ZB gallium monoarsenide, v(Ga)–As(Ga) pair, charge 0, spin 1/2, about C1 symmetry, nucleus: As with 3 Ga at 2.43 to 2.46 Å, with the most spin by PBEsol on HSE06 geometries (remark: probably depends on the cell's size; rough, as it's sensitive to the k-mesh) => ⁷⁵As NQCC 29.1 MHz